| Compound | System | Method | Harmonic vibrational frequency of the band's lowest mode [cm^-1] | Highest harmonic frequency in the band [cm^-1] |
|---|---|---|---|---|
| Si(100)-(2×1) with coadsorbed OH and H (one pair per dimer, all OH along one edge of the dimer row) | band of the bend of OH bonded to Si (mixed with the motion of the slab's own bonds; 4 modes per cell), 1.2 nm² surface cell | r²SCAN+rVV10 | 890 | 915 |